Task: estimate the r²SCAN+U result for MgV4O9 [P4/n].
Answer: Mg root mean square displacement (1D RMSD) at 0 K 0.063 Å, V root mean square displacement (1D RMSD) at 0 K 0.038 Å and O root mean square displacement (1D RMSD) at 0 K 0.060 Å

Task: estimate the r²SCAN+rVV10 result for MgBeTe2 [I-42d] (at 600 K).
Answer: lattice contribution to the thermal conductivity 6.7 W/m·K, monoisotopic lattice thermal conductivity 7.0 W/m·K, κL at 100 nm grain size 4.1 W/m·K, thermal diffusivity due to phonons 4.6 mm²/s, isochoric heat capacity per unit volume 1.46 MJ/(m³ K) and mode-heat-capacity-weighted average anharmonic linewidth as a percentage of frequency 1.5

Q: What does DFT (r2SCAN) give for RuSrO3 [P21/m]?
A: The mean phonon frequency ⟨ω⟩ for Sr atoms is 147 cm⁻¹, the mean phonon frequency ⟨ω⟩ for Ru atoms is 252 cm⁻¹ and the mean phonon frequency ⟨ω⟩ for O atoms is 426 cm⁻¹.

Task: estimate the DFT (r2SCAN) result for scheelite-type NdAsO4.
Answer: ΔHf -2.57 eV per atom

Q: What does r²SCAN+U give for double perovskite WMnBa2O6 (at T = 300 K)?
A: The upper cut-off frequency enclosing 50% of the integrated spectral thermal conductivity κ(ω) is 77 cm⁻¹ and the upper cut-off frequency enclosing 90% of the integrated spectral thermal conductivity κ(ω) is 318 cm⁻¹.

Task: estimate the r²SCAN with spin–orbit coupling result for electron transport in SnGaF4 [C2/m].
Answer: maximum S²σ/τ at 300 K 10 ×10¹⁰ W/(m K² s), maximum S²σ/τ at 600 K 26 ×10¹⁰ W/(m K² s) and maximum S²σ/τ at 900 K 41 ×10¹⁰ W/(m K² s)

Q: What does r²SCAN+rVV10 give for CuTl2LiSe4 [I-4] (at T = 300 K)?
A: The median MFP of heat-carrying phonons is 110 nm, the median heat-carrier speed is 1.5 km/s and the median phonon scattering time for heat-carrying modes is 64 ps.

Task: estimate the DFT (r2SCAN) result for SrGeS2 [Pm].
Answer: ε∞ 7.92, lattice contribution to the static dielectric constant 14.9, real part of the refractive index 2.81, birefringence δ 0.649, below-gap reflectance 0.226 and electronic polarizability volume 15.7 Å³ per formula unit

Task: estimate the DFT (r2SCAN) result for PdMg2O4 [Imma] (at T = 300 K).
Answer: cubic-to-harmonic force ratio in percent at classical thermal displacements 15, percentage contribution of four-phonon processes to the scattering of heat-carrying phonons 3 and off-diagonal contribution to lattice thermal conductivity in percent 1

Task: estimate the HSE06 with spin–orbit coupling result for Mg6Ge2Si [Immm].
Answer: Seebeck tensor component Saa at 300 K without doping -193 μV K⁻¹, Seebeck tensor component Saa at 600 K without doping -79 μV K⁻¹, Seebeck tensor component Saa at 900 K without doping -48 μV K⁻¹, Seebeck coefficient Sb of the undoped material at 300 K -226 μV K⁻¹, Seebeck coefficient Sb of the undoped material at 600 K -79 μV K⁻¹ and Seebeck coefficient Sb of the undoped material at 900 K -48 μV K⁻¹

Task: estimate the r²SCAN+rVV10 result for CaSr2BaSb2O [I4mm] (at T = 300 K).
Answer: cubic-to-harmonic force ratio in percent at classical thermal displacements 17, percentage contribution of four-phonon processes to the scattering of heat-carrying phonons 10 and off-diagonal contribution to lattice thermal conductivity in percent 5

Task: estimate the DFT (r2SCAN) result for CoCuGeS4 [Imma].
Answer: position of the strongest infrared absorption band 221 cm⁻¹, IIR of the strongest band 179 km/mol, total IR intensity 1033 km/mol and max. polar LO freq. 417 cm⁻¹

Q: What does DFT (r2SCAN) give for M'-type TaLuO4?
A: The pressure coefficient dω/dp of the highest optical phonon is 2.8 cm-1/GPa, the Grüneisen parameter of the highest-frequency mode is 0.40 and the K0 is 114 GPa.

Q: What does DFT (r2SCAN) give for IrSe2F [C2/m]?
A: The high-frequency edge of the phonon DOS is 404 cm⁻¹, the frequency of the highest longitudinal optical (LO) mode at the Γ point is 398 cm⁻¹, the centroid of the phonon DOS is 204 cm⁻¹, the equivalent Debye temperature for the first phonon frequency moment is 390 K, the largest phonon band gap is 37 cm⁻¹ and the E_ZPE is 37.8 meV atom⁻¹.

Task: estimate the r²SCAN+rVV10 result for Hg2MgS3 [Cmc21].
Answer: Ps 54.5 μC/cm², upper-bound estimate of the polarization reversal barrier Eb 93.9 meV atom⁻¹, polar double-well depth (upper bound) 93.9 meV atom⁻¹, ideal polarisation reversal field (upper limit) 20.4 MV/cm and energy of the nonpolar reference structure relative to the polar phase 93.9 meV atom⁻¹

Task: estimate the hybrid DFT (HSE06) result for Al2BiP [I-42d].
Answer: ε∞ 10.4, real part of the refractive index 3.22, birefringence δ 0.002, below-gap reflectance 0.277 and electronic polarizability volume 18.3 Å³ per formula unit

Task: estimate the DFT (r2SCAN) result for RbCd(CO3)F [P-6c2].
Answer: high-frequency edge of the phonon DOS 1522 cm⁻¹, frequency of the highest longitudinal optical (LO) mode at the Γ point 1522 cm⁻¹, centroid of the phonon DOS 416 cm⁻¹, equivalent Debye temperature for the first phonon frequency moment 798 K, largest phonon band gap 345 cm⁻¹ and E_ZPE 77.3 meV atom⁻¹

Q: What does DFT (r2SCAN) give for InAgSiS4 [I-4] (at T = 300 K)?
A: The intragrain lattice thermal conductivity along a for a grain size of 100 nm is 1.1 W/m·K, the lattice thermal conductivity along the b axis within a single 100 nm grain is 1.1 W/m·K and the intragranular κ_lat along the c axis (grain size 100 nm) is 1.1 W/m·K.

Task: estimate the DFT (r2SCAN) result for MoSr3O6 [P21/c].
Answer: position of the strongest infrared absorption band 516 cm⁻¹, IIR of the strongest band 1448 km/mol, total IR intensity 11279 km/mol and max. polar LO freq. 707 cm⁻¹

Q: What does HSE06 with spin–orbit coupling give for p-type conduction in Ti3SrBa2O9 [Cmm2]?
A: The S (300 K, doping 1e+18 cm⁻³) is 631 μV K⁻¹, the S (300 K, doping 1e+19 cm⁻³) is 433 μV K⁻¹, the S (300 K, doping 1e+20 cm⁻³) is 241 μV K⁻¹ and the S (300 K, doping 1e+21 cm⁻³) is 73 μV K⁻¹.

Q: What does r²SCAN and r²SCAN+rVV10 give for Bi4GeTe6S [P-3m1]?
A: The max. polar LO freq. is 225 cm⁻¹.

Q: What does DFT (r2SCAN) give for sulfospurrite (Ca5Si2O12S)?
A: The mean phonon frequency ⟨ω⟩ for Ca atoms is 221 cm⁻¹, the mean phonon frequency ⟨ω⟩ for Si atoms is 587 cm⁻¹, the mean phonon frequency ⟨ω⟩ for S atoms is 685 cm⁻¹ and the mean phonon frequency ⟨ω⟩ for O atoms is 476 cm⁻¹.

Task: estimate the DFT (r2SCAN) result for chalcopyrite-type LiPN2 (at T = 600 K).
Answer: lattice contribution to the thermal conductivity 19 W/m·K, monoisotopic lattice thermal conductivity 19 W/m·K, κL at 100 nm grain size 13 W/m·K, thermal diffusivity due to phonons 5.0 mm²/s, isochoric heat capacity per unit volume 3.74 MJ/(m³ K) and mode-heat-capacity-weighted average anharmonic linewidth as a percentage of frequency 1.3

Task: estimate the HSE06 with spin–orbit coupling result for electron transport in YBa4SbO8 [Cmmm].
Answer: maximum S²σ/τ at 300 K 3.1 ×10¹⁰ W/(m K² s), maximum S²σ/τ at 600 K 9.3 ×10¹⁰ W/(m K² s) and maximum S²σ/τ at 900 K 18 ×10¹⁰ W/(m K² s)